With harmonic transition-state theory on r2SCAN+rVV10//rev-vdW-DF2, we obtain for the elementary step W(CH₃)₂* + O* → W(CH₂)(CH₃)* + OH* on W(110) (remark: the same calculation in rev-vdW-DF2 missed its lab check on barriers) a log10 k_fwd (s⁻¹ per site, unit coverages) at 200 °C of -1.4, a log10 k_fwd (s⁻¹ per site, unit coverages) at 300 °C of 1.1, a log10 k_fwd (s⁻¹ per site, unit coverages) at 400 °C of 2.9 and a common logarithm of the rate constant of the back reaction in s⁻¹ per site, at 300 °C and unit coverages of 10.3. With harmonic transition-state theory on RPBE//rev-vdW-DF2, we obtain for the dissociation of adsorbed CH₃NCH into adsorbed CH₃N and CH on the Al-terminated RuAl(100) surface a log10(k1/s⁻¹), forward step, T = 200 °C of -3.3, a log10(k1/s⁻¹), forward step, T = 300 °C of -0.3, a log10(k1/s⁻¹), forward step, T = 400 °C of 1.8 and a common logarithm of the rate constant of the back reaction in s⁻¹ per site, at 300 °C and unit coverages of 6.5. Calculations on SiO* → O* + Si* on Ir(211) with harmonic transition-state theory on rev-vdW-DF2 (remark: this method missed its lab check on barriers; the saddle has no imaginary mode on a rigid slab) yield a log10(k1/s⁻¹), forward step, T = 200 °C of -0.6, a log10(k1/s⁻¹), forward step, T = 300 °C of 1.8, a log10(k1/s⁻¹), forward step, T = 400 °C of 3.5, a common logarithm of the rate constant of the back reaction in s⁻¹ per site, at 300 °C and unit coverages of 1.7 and a log10 of the reaction probability per incident gas molecule at 300 °C of 0.0. With harmonic transition-state theory on optB88-vdW//rev-vdW-DF2, we obtain for the reaction MoO2* → MoO* + O* on Si-terminated tetragonal MoSi2(112) precovered with 16.9 Si per nm² (1.24 nm² cell) (remark: the same calculation in rev-vdW-DF2 missed its lab check on clean surfaces' barriers; the surface itself rearranges; the layer rearranges into a lower form than its reference; the layer has a lower arrangement that the search missed; the barrier may be far too high, as the path may not begin at the reactant's lowest pose; counts from the reactant's rearranged layer; no saddle was found on the path) a log10(k1/s⁻¹), forward step, T = 200 °C of -1.0, a log10(k1/s⁻¹), forward step, T = 300 °C of 1.5, a log10(k1/s⁻¹), forward step, T = 400 °C of 3.3 and a common logarithm of the rate constant of the back reaction in s⁻¹ per site, at 300 °C and unit coverages of 1.6. Calculations on the reaction SiCl(CH3)2* → Si(CH3)2* + Cl* on Ru(0001) with harmonic transition-state theory on RPBE//rev-vdW-DF2 yield a log10(k1/s⁻¹), forward step, T = 200 °C of 11.7, a log10(k1/s⁻¹), forward step, T = 300 °C of 11.9, a log10(k1/s⁻¹), forward step, T = 400 °C of 12.1 and a common logarithm of the rate constant of the back reaction in s⁻¹ per site, at 300 °C and unit coverages of 8.1. With harmonic transition-state theory on optB88-vdW//rev-vdW-DF2, we obtain for cleavage of the Ni–CH₃N(CH₂)CH₂CH₂N(CH₃)CH₃ bond in adsorbed Ni(CH₃N(CH₂)CH₂CH₂N(CH₃)CH₃)Cl₂, yielding NiCl₂* + CH₃N(CH₂)CH₂CH₂N(CH₃)CH₃*, on Ni/Si-terminated NiSi(111) (remark: the same calculation in rev-vdW-DF2 missed its lab check on barriers; the barrier may be far too high, as the path may not begin at the reactant's lowest pose; no saddle, as the path falls straight to the products) a log10(k1/s⁻¹), forward step, T = 200 °C of 9.3, a log10(k1/s⁻¹), forward step, T = 300 °C of 9.8, a log10(k1/s⁻¹), forward step, T = 400 °C of 10.2 and a common logarithm of the rate constant of the back reaction in s⁻¹ per site, at 300 °C and unit coverages of 9.1. With harmonic transition-state theory on r2SCAN+rVV10//rev-vdW-DF2, we obtain for the reaction NH3* + F* → NH2* + HF* on Mo(321) precovered with 7.2 F per nm² (1.11 nm² cell) (remark: the same calculation in rev-vdW-DF2 missed its lab check on clean surfaces' barriers) a log10 k_fwd (s⁻¹ per site, unit coverages) at 200 °C of -1.9, a log10 k_fwd (s⁻¹ per site, unit coverages) at 300 °C of 0.6 and a log10 k_fwd (s⁻¹ per site, unit coverages) at 400 °C of 2.4. Calculations on the reaction Ti(C6H6)* → Ti(cyclo[CCHCHCHCHCH])* + H* on Si-terminated C54-TiSi2(111) with harmonic transition-state theory on r2SCAN+rVV10//rev-vdW-DF2 (remark: the same calculation in rev-vdW-DF2 missed its lab check on barriers; the barrier may be too low, as DFT didn't follow the whole path) yield a log10(k1/s⁻¹), forward step, T = 200 °C of -6.9, a log10(k1/s⁻¹), forward step, T = 300 °C of -3.6, a log10(k1/s⁻¹), forward step, T = 400 °C of -1.2 and a common logarithm of the rate constant of the back reaction in s⁻¹ per site, at 300 °C and unit coverages of 0.8. With harmonic transition-state theory on rev-vdW-DF2, we obtain for B2* → 2 B* on Si-terminated IrSi(011) (b < a < c setting) (remark: this method missed its lab check on barriers) a log10(k1/s⁻¹), forward step, T = 200 °C of -1.4, a log10(k1/s⁻¹), forward step, T = 300 °C of 1.1, a log10(k1/s⁻¹), forward step, T = 400 °C of 2.9 and a common logarithm of the rate constant of the back reaction in s⁻¹ per site, at 300 °C and unit coverages of 9.1. With harmonic transition-state theory on r2SCAN+rVV10//rev-vdW-DF2, we obtain for the reaction CHOH* → HCO* + H* on Rh(211) (remark: the same calculation in rev-vdW-DF2 missed its lab check on barriers; the slab's lower magnetic state isn't used) a log10(k1/s⁻¹), forward step, T = 200 °C of 8.8, a log10(k1/s⁻¹), forward step, T = 300 °C of 9.7, a log10(k1/s⁻¹), forward step, T = 400 °C of 10.3 and a common logarithm of the rate constant of the back reaction in s⁻¹ per site, at 300 °C and unit coverages of 4.2. With harmonic transition-state theory on rev-vdW-DF2, we obtain for the Al₃Ti(110) surface reaction AlH₂(N(CH₃)₂) → AlH₂ + N(CH₃)₂ (Al termination, all species adsorbed) (remark: this method missed its lab check on barriers) a log10(k1/s⁻¹), forward step, T = 200 °C of 4.3, a log10(k1/s⁻¹), forward step, T = 300 °C of 5.9, a log10(k1/s⁻¹), forward step, T = 400 °C of 7.0, a common logarithm of the rate constant of the back reaction in s⁻¹ per site, at 300 °C and unit coverages of 8.0 and a log10 of the reaction probability per incident gas molecule at 300 °C of 0.0. Calculations on the reaction SiH3CH2CHCH2* → SiH2CH2CHCH2* + H* on Co/Si-terminated CoSi(100) with harmonic transition-state theory on RPBE//rev-vdW-DF2 (remark: the barrier may be too low, as DFT didn't follow the whole path; it probably has a faster way to split) yield a log10(k1/s⁻¹), forward step, T = 200 °C of 10.1, a log10(k1/s⁻¹), forward step, T = 300 °C of 10.5, a log10(k1/s⁻¹), forward step, T = 400 °C of 10.9, a common logarithm of the rate constant of the back reaction in s⁻¹ per site, at 300 °C and unit coverages of 7.7 and a log10 of the reaction probability per incident gas molecule at 300 °C of -0.1. Calculations on the surface reaction cyclo[C(CH₂)CCHCHCH](ads) → cyclo[C(CH₂)CCCHCH](ads) + H(ads) on ScSi(010) with Sc/Si termination (cell with c < a < b) with harmonic transition-state theory on r2SCAN+rVV10//rev-vdW-DF2 (remark: the same calculation in rev-vdW-DF2 missed its lab check on barriers) yield a log10(k1/s⁻¹), forward step, T = 200 °C of -1.2, a log10(k1/s⁻¹), forward step, T = 300 °C of 1.3, a log10(k1/s⁻¹), forward step, T = 400 °C of 3.1 and a common logarithm of the rate constant of the back reaction in s⁻¹ per site, at 300 °C and unit coverages of 1.7. Calculations on Mo(NH)(CO)₂* → Mo(CO)₂* + NH* on the Mo/N-terminated β-Mo₂N(001) surface with harmonic transition-state theory on r2SCAN+rVV10//rev-vdW-DF2 (remark: the same calculation in rev-vdW-DF2 missed its lab check on barriers) yield a log10(k1/s⁻¹), forward step, T = 200 °C of 5.0, a log10(k1/s⁻¹), forward step, T = 300 °C of 6.5 and a log10(k1/s⁻¹), forward step, T = 400 °C of 7.5. Calculations on the dissociation of adsorbed SiI₂CH₃ into adsorbed CH₃ and SiI₂ on the Si-terminated Mo₃Si(110) surface with harmonic transition-state theory on RPBE//rev-vdW-DF2 yield a log10(k1/s⁻¹), forward step, T = 200 °C of -1.8, a log10(k1/s⁻¹), forward step, T = 300 °C of 0.8, a log10(k1/s⁻¹), forward step, T = 400 °C of 2.5 and a common logarithm of the rate constant of the back reaction in s⁻¹ per site, at 300 °C and unit coverages of 3.5. With harmonic transition-state theory on RPBE//rev-vdW-DF2, we obtain for Al(CH₃)I* → AlI* + CH₃* on Al-terminated γ-TiAl(110) a log10(k1/s⁻¹), forward step, T = 200 °C of 7.9, a log10(k1/s⁻¹), forward step, T = 300 °C of 8.7, a log10(k1/s⁻¹), forward step, T = 400 °C of 9.2 and a common logarithm of the rate constant of the back reaction in s⁻¹ per site, at 300 °C and unit coverages of 10.3. With harmonic transition-state theory on RPBE//rev-vdW-DF2, we obtain for the dissociation of adsorbed Ni(CH₂CHCH₂)₂ into adsorbed Ni(CH₂CHCH₂)(CH₂CHCH) and H on Ni(111) (remark: it probably has a faster way to split) a log10(k1/s⁻¹), forward step, T = 200 °C of 8.2, a log10(k1/s⁻¹), forward step, T = 300 °C of 9.2, a log10(k1/s⁻¹), forward step, T = 400 °C of 9.8, a common logarithm of the rate constant of the back reaction in s⁻¹ per site, at 300 °C and unit coverages of 2.8 and a log10 of the reaction probability per incident gas molecule at 300 °C of -8.1. With harmonic transition-state theory on rev-vdW-DF2, we obtain for the reaction TaF5* + AlH3* → AlH3F* + TaF4* on Al-terminated Al3Ta(110) (remark: this method missed its lab check on barriers) a log10 k_fwd (s⁻¹ per site, unit coverages) at 200 °C of 9.2, a log10 k_fwd (s⁻¹ per site, unit coverages) at 300 °C of 9.9, a log10 k_fwd (s⁻¹ per site, unit coverages) at 400 °C of 10.5 and a common logarithm of the rate constant of the back reaction in s⁻¹ per site, at 300 °C and unit coverages of 8.0. With harmonic transition-state theory on r2SCAN+rVV10//rev-vdW-DF2, we obtain for the elementary step Al(CH₃CH(CH₂)CH₃)3* + IrCl(CO)₃* → Al(CH₃CH(CH₂)CH₃)3Cl* + Ir(CO)₃* on IrAl(110) with mixed Al/Ir termination (remark: the same calculation in rev-vdW-DF2 missed its lab check on barriers; only an estimate, as no saddle converged) a log10 k_fwd (s⁻¹ per site, unit coverages) at 200 °C of 9.3, a log10 k_fwd (s⁻¹ per site, unit coverages) at 300 °C of 9.8 and a log10 k_fwd (s⁻¹ per site, unit coverages) at 400 °C of 10.2. With harmonic transition-state theory on RPBE//rev-vdW-DF2, we obtain for the reaction CpH* → (Cp)* + H* on Al/Ni-terminated NiAl(110) precovered with 6.4 Al(CH3) per nm² (surface cell area 0.94 nm²) (remark: the layer rearranges into a higher form than its reference, and a lower one may exist; the reactant is unbound in this method, so this means little) a log10(k1/s⁻¹), forward step, T = 200 °C of -31.0, a log10(k1/s⁻¹), forward step, T = 300 °C of -23.7 and a log10(k1/s⁻¹), forward step, T = 400 °C of -18.5. Calculations on the reaction Ti(CH3)2(Cp)* → Ti(CH3)(Cp)* + CH3* on N/Ti-terminated TiN(100) with harmonic transition-state theory on RPBE//rev-vdW-DF2 yield a log10(k1/s⁻¹), forward step, T = 200 °C of 1.4, a log10(k1/s⁻¹), forward step, T = 300 °C of 3.5, a log10(k1/s⁻¹), forward step, T = 400 °C of 5.0 and a common logarithm of the rate constant of the back reaction in s⁻¹ per site, at 300 °C and unit coverages of 5.1. Calculations on transfer of CH₃ from adsorbed Al(CH₃) to the Al/Sc-terminated Al₃Sc(111) surface, leaving Al* with harmonic transition-state theory on rev-vdW-DF2 (remark: this method missed its lab check on barriers; a stray imaginary mode, so a lower structure may lie near) yield a log10(k1/s⁻¹), forward step, T = 200 °C of 1.0, a log10(k1/s⁻¹), forward step, T = 300 °C of 3.2, a log10(k1/s⁻¹), forward step, T = 400 °C of 4.7 and a common logarithm of the rate constant of the back reaction in s⁻¹ per site, at 300 °C and unit coverages of 6.4. With harmonic transition-state theory on RPBE//rev-vdW-DF2, we obtain for the reaction Al(N(CH3)2)3* → Al(N(CH3)2)2* + N(CH3)2* on Al-terminated θ-CuAl2(001) a log10(k1/s⁻¹), forward step, T = 200 °C of 7.3, a log10(k1/s⁻¹), forward step, T = 300 °C of 8.4, a log10(k1/s⁻¹), forward step, T = 400 °C of 9.1, a common logarithm of the rate constant of the back reaction in s⁻¹ per site, at 300 °C and unit coverages of 8.7 and a log10 of the reaction probability per incident gas molecule at 300 °C of -2.0. With harmonic transition-state theory on r2SCAN+rVV10//rev-vdW-DF2, we obtain for the surface reaction BO(ads) → B(ads) + O(ads) on Si-terminated CoSi₂(111) (remark: the same calculation in rev-vdW-DF2 missed its lab check on barriers; only an estimate, as no saddle converged) a log10(k1/s⁻¹), forward step, T = 200 °C of -7.4, a log10(k1/s⁻¹), forward step, T = 300 °C of -4.2, a log10(k1/s⁻¹), forward step, T = 400 °C of -1.9 and a common logarithm of the rate constant of the back reaction in s⁻¹ per site, at 300 °C and unit coverages of 9.4.